Mn4Al13P4 (space group F-43m) | PBE | highest spin magnetic moment among all atomic sites: 1.190 μ_B
LuRe2FeO8 (space group P2/c) | r²SCAN | highest spin magnetic moment among all atomic sites: 3.790 μ_B
FeTa2O6 (space group P42/mnm) | r²SCAN | highest spin magnetic moment among all atomic sites: 3.680 μ_B [measured: ordered moment = 4.08 μB (for Fe)]
EuPd2Si2 (space group No. 139) | PW91 | highest spin magnetic moment among all atomic sites: 6.578 μ_B